Al2C2CrZr3 (P3m1) (keeping the Ta3CrAl2C2 lattice) was studied in HSE06 hybrid DFT, where its density of states within about 0.2 eV of the Fermi level equals 0.318 states/eV per atom.